Calculated properties

With r²SCAN+rVV10, we obtain for a surface Ru atom (bonded to 6 Al and 4 Ru, and to Cl and W of the adsorbate; 0.2 Å above the adsorbate-free surface's top heavy atom; one of 2 alike) beside intact adsorbed WOCl4 on clean RuAl(110) (areal coverage of 1.00 per square nanometer) (remark: at best metastable, as a reacted form is lower) a smallest bond length d(Ru–Al) of 2.54 Å, a longest Ru–Al bond of 2.71 Å, a min. Ru-Ru bond distance of 2.92 Å, a maximum Ru–Ru bond length of 3.13 Å, a d(Ru–Cl_ads) of 2.41 Å and a d(Ru–W_ads) of 2.91 Å.